With r2SCAN, we obtain for Al substituting for Si (next to 4 Si) in SnGe2Si5 (I-42m) (1 in 25) a substitutional energy of 0.80 eV.
Calculations on a potassium-for-cesium substitution (site 3 of 4) in triclinic Cs₂PbO₂ (P1̄) (1 in 16) with HSE06 yield a substitutional energy of 0.01 eV.